loss of C2H5 from adsorbed Al(C2H5)3, giving Al(C2H5)2* and C2H5*, on Al-terminated Al3Ta(110) already carrying 7.2 CH3 per nm², 1.4 nm² of surface per periodic cell / rev-vdW-DF2 (remark: this method missed its lab check on clean surfaces' barriers; the layer has a lower arrangement that the search missed; only an estimate, as no saddle converged) / transition-state energy relative to the gas-phase reactant 1.04 eV
reaction Ni(CH2CHCH2)(Cp)* → Ni(CH2CHCH2)* + (Cp)* on Si-terminated NiSi2(111) precovered with 5.2 I per nm², 1.15 nm² of surface per periodic cell / RPBE//rev-vdW-DF2 (remark: any barrier to entering the layer is left out; DFT didn't follow the whole path) / transition-state energy relative to the gas-phase reactant 2.07 eV
Rh(CH2CHCH2)3(a) → Rh(CH2CHCH2)2(a) + CH2CHCH2(a) on iodine-precovered rhodium (111) at 3.8 I nm⁻², 1.57 nm² of surface per periodic cell / RPBE//rev-vdW-DF2 (remark: any barrier to entering the layer is left out; only an estimate, as no saddle converged) / transition-state energy relative to the gas-phase reactant 1.07 eV
reaction IrCp(CO)2* → Ir(cyclo[CCHCHCHCH])(CO)2* + H* on Ir(111) precovered with 3.7 NH per nm², 1.61 nm² of surface per periodic cell / r2SCAN+rVV10//rev-vdW-DF2 (remark: the same calculation in rev-vdW-DF2 missed its lab check on clean surfaces' barriers; the layer has a lower arrangement that the search missed; the layer rearranges into a higher form than its reference, and a lower one may exist; the search may have missed a lower arrangement of the layer) / transition-state energy relative to the gas-phase reactant -2.64 eV / change in transition-state energy from the clean surface, with both energies relative to the gas 0.82 eV
the reaction Si3H8* → SiH3SiH2SiH2* + H* on Si-terminated NbSi2(10-12) precovered with 7.8 CH3 per nm², 1.53 nm² cell / r2SCAN+rVV10//rev-vdW-DF2 (remark: the same calculation in rev-vdW-DF2 missed its lab check on clean surfaces' barriers; the surface itself rearranges; may include a further rebuilding of the surface; getting through the layer probably has a higher barrier; the top lies below the separated reactants or products) / transition-state energy relative to the gas-phase reactant -0.41 eV
reaction Ti(C6H6)2* → Ti(cyclo[CCHCHCHCHCH])(C6H6)* + H* on Si-terminated C54-TiSi2(111) precovered with 1.7 C6H6 per nm², 1.82 nm² of surface per periodic cell / optB88-vdW//rev-vdW-DF2 (remark: the same calculation in rev-vdW-DF2 missed its lab check on clean surfaces' barriers; the barrier may be too low, as DFT didn't follow the whole path; any barrier to entering the layer is left out) / transition-state energy relative to the gas-phase reactant -0.80 eV
HBr* → Br* + H* on Br-precovered Mo(321) (7.2 Br atoms/nm²), 1.11 nm² of surface per periodic cell / optB88-vdW//rev-vdW-DF2 (remark: the same calculation in rev-vdW-DF2 missed its lab check on clean surfaces' barriers; any barrier to entering the layer is left out; the saddle is mainly another motion than the bond's breaking) / transition-state energy relative to the gas-phase reactant -0.16 eV
the reaction Ni(tmeda)Cl2* → NiCl2* + tmeda* on Ni/Si-terminated NiSi(111) precovered with 2.6 N(CH3)2 per nm², 1.54 nm² cell, tmeda: tetramethylethylenediamine / r2SCAN+rVV10//rev-vdW-DF2 (remark: the same calculation in rev-vdW-DF2 missed its lab check on clean surfaces' barriers; the path may rise further; any barrier to entering the layer is left out; only an estimate, as no saddle converged; may be bound too weakly, as this method favours another spin; the top lies below the separated reactants or products) / transition-state energy relative to the gas-phase reactant -0.73 eV
the reaction RhCl(CO)2* → Rh(CO)2* + Cl* on Al/Rh-terminated RhAl(110) precovered with 15.8 Rh per nm², 1.01 nm² cell / rev-vdW-DF2 (remark: this method missed its lab check on clean surfaces' barriers) / transition-state energy relative to the gas-phase reactant -3.98 eV
CH3OH* → CH3O* + H* on Ru(0001) at a MeCp precoverage of 1.9 nm⁻², 1.59 nm² of surface per periodic cell / RPBE//rev-vdW-DF2 (remark: any barrier to entering the layer is left out) / transition-state energy relative to the gas-phase reactant 0.74 eV
the reaction SiCl4* → SiCl3* + Cl* on Si-terminated PtSi(011) (axes b < a < c) precovered with 5.7 Cl per nm², 1.58 nm² cell / RPBE//rev-vdW-DF2 (remark: the barrier may be too high, as the path starts above the reactants' lowest state; the saddle has no imaginary mode on a rigid slab; the layer rearranges into a higher form than its reference, and a lower one may exist) / transition-state energy relative to the gas-phase reactant 3.63 eV / change in transition-state energy from the clean surface, with both energies relative to the gas 2.60 eV
reaction Cu(hfac)(cod)* → Cu(hfac)* + cod* on Al-terminated θ-CuAl2(001) precovered with 3.8 CH3 per nm², 1.83 nm² cell, cod: 1,5-cyclooctadiene, hfac: hexafluoroacetylacetonate / RPBE//rev-vdW-DF2 (remark: the saddle has no imaginary mode on a rigid slab; the surface itself rearranges; the search may have missed a lower arrangement of the layer; further bonds break past the saddle) / transition-state energy relative to the gas-phase reactant 0.54 eV
AlCl3* → AlCl2* + Cl* on Al/Ir-terminated IrAl(110) with 7.8 Cl per nm² already adsorbed, 1.02 nm² of surface per periodic cell / RPBE//rev-vdW-DF2 (remark: the layer rearranges into a higher form than its reference, and a lower one may exist; only an estimate, as no saddle converged) / transition-state energy relative to the gas-phase reactant 3.04 eV
IrH(PF3)4* → IrH(PF3)3* + PF3* step on the Si-terminated IrSi(011) surface, indexed with b < a < c / RPBE//rev-vdW-DF2 / transition-state energy relative to the gas-phase reactant 1.13 eV
surface reaction SiCl3N(CH3)2(a) → SiCl2N(CH3)2(a) + Cl(a) on the Si termination of HfSi(210) (unit cell axes b < c < a) / RPBE//rev-vdW-DF2 / transition-state energy relative to the gas-phase reactant 0.67 eV
the reaction Al(CH3CH(CH2)CH3)3* → Al(CH3CH(CH2)CH3)2* + CH3CH(CH2)CH3* on Al/Sc-terminated Al3Sc(111) precovered with 6.9 Cl per nm², 2.03 nm² cell / RPBE//rev-vdW-DF2 (remark: the layer rearranges into a higher form than its reference, and a lower one may exist; any barrier to entering the layer is left out) / transition-state energy relative to the gas-phase reactant 1.75 eV
Si2Cl6* → SiCl2SiCl3* + Cl* step on Si-terminated CoSi2(111) at an N,N'-diisopropylacetamidinate (iPr-amd) precoverage of 1.3 nm⁻², 1.49 nm² cell, iPr-amd: N,N'-diisopropylacetamidinate / RPBE//rev-vdW-DF2 / transition-state energy relative to the gas-phase reactant 2.15 eV
SiCl4* dissociation to SiCl3* + Cl* on the (112) face of Si-terminated tetragonal MoSi2 carrying 1.8 C6H6 per nm², 1.65 nm² of surface per periodic cell / RPBE//rev-vdW-DF2 / transition-state energy relative to the gas-phase reactant 1.37 eV
reaction Al(N(CH3)2)2(Cp)* → Al(N(CH3)2)(Cp)* + N(CH3)2* on Al/Cu-terminated η2-CuAl(001) (axes b < c < a) / r2SCAN+rVV10//rev-vdW-DF2 (remark: the same calculation in rev-vdW-DF2 missed its lab check) / transition-state energy relative to the gas-phase reactant -2.60 eV
reaction Ru(Me-amd)2(CO)2* → Ru(Me-amd)(CO)2* + Me-amd* on Al-terminated RuAl(100) precovered with 13.6 H per nm², 1.61 nm² cell, Me-amd: N,N'-dimethylacetamidinate / optB88-vdW//rev-vdW-DF2 (remark: the same calculation in rev-vdW-DF2 missed its lab check on clean surfaces' barriers; the barrier may be far too high, as the path may not begin at the reactant's lowest pose; any barrier to entering the layer is left out; DFT didn't follow the whole path) / transition-state energy relative to the gas-phase reactant -2.63 eV
reaction NiCp(NO)* → Ni(Cp)* + NO* on Ni-terminated δ-Ni2Si(100) (axes b < a < c) precovered with 3.8 Cl per nm², 1.05 nm² of surface per periodic cell / rev-vdW-DF2 (remark: this method missed its lab check on clean surfaces' barriers; the layer rearranges into a higher form than its reference, and a lower one may exist) / transition-state energy relative to the gas-phase reactant -1.98 eV / change in transition-state energy from the clean surface, with both energies relative to the gas 0.35 eV
WBr5(ads) → WBr4(ads) + Br(ads) on WSi2(112) (tetragonal, Si termination, H precoverage 7.2 nm⁻²), 1.24 nm² of surface per periodic cell / r2SCAN+rVV10//rev-vdW-DF2 (remark: the same calculation in rev-vdW-DF2 missed its lab check on clean surfaces' barriers; the layer rearranges into a higher form than its reference, and a lower one may exist; any barrier to entering the layer is left out; the top lies below the separated reactants or products) / transition-state energy relative to the gas-phase reactant -2.17 eV
bond scission in Al(CH3)3* to give Al(CH3)2* and CH3* on Al-terminated Al3Ti(110) with a pre-existing I adlayer of 6.4 atoms per nm², 1.4 nm² of surface per periodic cell / RPBE//rev-vdW-DF2 (remark: the layer has a lower arrangement that the search missed; the layer rearranges into a higher form than its reference, and a lower one may exist) / transition-state energy relative to the gas-phase reactant 1.53 eV
splitting of surface-bound SiH2I2 into adsorbed SiHI2 and one hydrogen adatom on the silicon-terminated (10-12) face of TaSi2 precovered with 6.5 iodine atoms per square nanometer, 1.53 nm² of surface per periodic cell / RPBE//rev-vdW-DF2 (remark: the barrier may be far too high, as the path may not begin at the reactant's lowest pose; the surface itself rearranges; the search may have missed a lower arrangement of the layer; a lower path, on which other bonds change too, may exist; any barrier to entering the layer is left out) / transition-state energy relative to the gas-phase reactant 3.54 eV
the reaction MoF5* → MoF4* + F* on Si-terminated Mo3Si(110) precovered with 7.4 Cl per nm², 1.35 nm² cell / rev-vdW-DF2 (remark: this method missed its lab check on clean surfaces' barriers; the saddle has no imaginary mode on a rigid slab; the layer rearranges into a higher form than its reference, and a lower one may exist; any barrier to entering the layer is left out) / transition-state energy relative to the gas-phase reactant -0.63 eV
reaction AlH(CH3)2* → AlH(CH3)* + CH3* on Al/Co-terminated CoAl(110) precovered with 6.6 CH3 per nm², 0.91 nm² of surface per periodic cell / rev-vdW-DF2 (remark: this method missed its lab check on clean surfaces' barriers; the saddle has no imaginary mode on a rigid slab; the layer rearranges into a higher form than its reference, and a lower one may exist) / transition-state energy relative to the gas-phase reactant -0.59 eV
reaction Co(iPr-dad)2* → Co(iPr-dad)* + iPr-dad* on Co/Si-terminated CoSi(100) precovered with 0.6 iPr-dad per nm², 1.56 nm² cell, iPr-dad: 1,4-diisopropyl-1,4-diazabutadiene / RPBE//rev-vdW-DF2 (remark: close to its periodic image, so may depend on the cell's size; a lower path may have been missed; any barrier to entering the layer is left out; only an estimate, as no saddle converged) / transition-state energy relative to the gas-phase reactant 4.03 eV